* Ti$_2$SeS(11-20) surface (P-6m2), 6.6 Å film: PBEsol work function Φ 3.95 eV
* PdNiSi2 (P21/m), (001) surface, 5.9 Å film: r2SCAN work function Φ 4.64 eV
* trisodium bismuthide, slab cut parallel to the (110) plane, about 13 Å thick, with Au for the outermost Na: PBEsol work function Φ 3.86 eV
* NbW(010) surface (Cmme), 4.6 Å film: PBEsol work function Φ 4.31 eV